Calculated properties

Formula	Case	Method	Remark	net number of unpaired electrons at 1.2 Å	net number of unpaired electrons at 1.8 Å	net number of unpaired electrons at 2 Å	net number of unpaired electrons at 2.2 Å
an isolated pair of neutral Lu atoms	lowest electronic state found, spin-unrestricted	scalar-relativistic PBE0	unlike r2SCAN's	4	0.00	2	4